Computed values

At the r²SCAN level, La3Ag2Al (space group P4/mmm, No. 123) shows a number of electrons in occupied 5d states per La atom of 2.3, an occupied La 5d band centre relative to EF of -1.79 eV, a number of electrons in occupied 4f states per La atom of 0.1, an occupied La 4f band centre relative to EF of -1.36 eV, a number of electrons in occupied 4d states per Ag atom of 9.7 and an occupied Ag 4d band centre relative to EF of -5.10 eV.

According to r²SCAN, FeNi2Cu (space group Pmmm, No. 47) has a Fe atomic magnetic moment μ(Fe) of 3.09 μ_B, a Ni atomic magnetic moment μ(Ni) of 0.68 μ_B and a Cu atomic magnetic moment μ(Cu) of 0.03 μ_B.